Simulation summary

AlGeTe₂ (R3̄m), in the InGeTe₂ lattice / vdW-DF / lowest zone-center optical phonon frequency (negative if imaginary): -96.34 cm-1
V2PdAuS4 (P-3m1) / PBEsol / lowest zone-center optical phonon frequency (negative if imaginary): 49.05 cm-1
TaPd2Ni (P4/mmm) / r²SCAN / lowest zone-center optical phonon frequency (negative if imaginary): 108.7 cm-1
InGa₃NAs₃ (Pm), +1% (010) biaxial strain / r²SCAN / lowest zone-center optical phonon frequency (negative if imaginary): 59.98 cm-1
ordered PbS₀.₂₅Se₀.₅Te₀.₂₅ (P4/mmm), +1% (001) biaxial strain / r²SCAN / lowest zone-center optical phonon frequency (negative if imaginary): -79.80 cm-1
InHgF₃ (Pm3̄m) / PBEsol / lowest zone-center optical phonon frequency (negative if imaginary): -109.6 cm-1 / orientationally averaged electronic relative permittivity εr,∞: 4.204 / directionally averaged long-wavelength refractive index: 2.050 / optical anisotropy Δn (ne − no): 0.000
Al₂GeSe (I4̄2d), +1% (001) biaxial strain / PBEsol / lowest zone-center optical phonon frequency (negative if imaginary): 80.57 cm-1
CdNiC₂O₆ (R3̄), -2% (0001) biaxial strain / r²SCAN / lowest zone-center optical phonon frequency (negative if imaginary): 133.7 cm-1